DFT results

At the r²SCAN+rVV10 level, a free-standing (011) film of 8 cation layers cut from polar orthorhombic (Pca21) HfO2 (polar axis c, with 3 NH3 taken up on each face per 37 Å² cell) (remark: not checked against measurements; includes the effect of the field from its faces' net charge) shows a surface excess stress per side of the slab, parallel to the 5.22 Å cell axis (negative if compressive) of -2.16 N/m, an excess stress per surface transverse to the 5.22 Å cell edge (positive values tensile) of -1.20 N/m and a magnitude of the excess shear stress per face along the 5.22 Å cell edge of 0.12 N/m.